At the PBEsol+DMFT level, GaZnTi (P63/mmc, No. 194) shows a largest long-lived d-shell local moment in the paramagnetic state of 0.138 Bohr magnetons, a max. d-shell μ_inst of 1.698 Bohr magnetons and a ratio of the quasiparticle effective mass to the band mass of 1.204.

At the MS0 level, V substituting for Mo (next to 6 Se) in NbMo3Se4Te4 (P3m1) (1 in 9) shows a near-Fermi-level density of states (DOS, window half-width ≈ 0.4 eV) of 0.436 states/eV per atom.

According to HISS, the (1 0 0) AlCsCl4 surface (Pnma, No. 62) (d_slab = 17.5 Å) has a calculated E_gap of 7.32 eV.

According to PBEsol, the (1 0 0) GeS2 surface (Fdd2, No. 43) (d_slab = 9.2 Å) has a valence band maximum below the vacuum level of 5.71 eV.

According to GFN1-xTB (tight binding), TiMo3S2Se6 (P3m1) (remark: doubtful: it relaxed to a cell whose proportions differ from the given one's by over 8%) has a near-Fermi-level density of states (DOS, window half-width ≈ 0.4 eV) of 0.289 states/eV per atom.

According to r2SCAN, La8Sb3As2S3 (C2/m, No. 12) has a bulk elastic modulus of 66 GPa.

According to PET-OMAD-S (machine-learned potential), a neutral Al-on-Nb antisite (site 2 of 5) in Nb12Al3Sn (Pmmm) (32-atom cell, from the pure elements) has a ΔEf of -0.12 eV.

At the r2SCAN level, the (1 0 0) ordered Cd0.6Hg0.4S surface (Imm2, No. 44) (d_slab = 8.3 Å) shows an average nearest-neighbor distance of 2.485 angstrom, a vertical distance between the film's topmost and bottommost nuclei of 6.739 angstrom and a min. internuclear distance of 2.472 angstrom.

According to r²SCAN+SOC, the (0001) surface of ScTi3In3 (P63/m) (7.0 Å film) has a calculated E_gap of 0.00 eV.

At the optB86b-vdW level, the (11-20) CaSrNF surface (R3m, No. 160) (d_slab = 10.8 Å) shows an EA of 2.14 eV.

At the r2SCAN level, the (100) surface of ScNi2B2C (I4/mmm) (10.0 Å film) shows an E_surf of 2.54 J/m².

At the HISS+SOC level, the (1 0 0) In2TeS4 surface (I4/m, No. 87) (d_slab = 7.3 Å) shows a valence band maximum below the vacuum level of 6.93 eV.

According to r²SCAN+rVV10, a substitutional Sn impurity at the In site in In2AgNaTe4 (I-42m, No. 121) (1 in every 10 substituted) (remark: doubtful: the k-mesh, or the interpolation on it, may be too coarse) has a net spin magnetic moment per cell of 0.250 Bohr magnetons and a highest spin magnetic moment among all atomic sites of 0.037 Bohr magnetons.

According to SCAN+rVV10, a substitutional Cu impurity at the Ni site in Ni2MgP2 (I4/mmm, No. 139) (1 in every 10 substituted) (remark: doubtful: it includes the strain energy of another functional's geometry) has a substitutional energy of 0.92 eV.

At the HSE06 level, a neutral Sb vacancy (3-fold site) in a sheet of Sb2AsS2 (30-atom cell) shows a calculated width of the largest electronic gap close to EF of 0.809 eV and a calculated ε(lowest unoccupied) − ε(highest occupied) of 0.000 eV.

According to MACE-MPA-0 (machine-learned potential), NbCaO4 (P-1, No. 2) has a ΔEf of -2.75 eV/atom.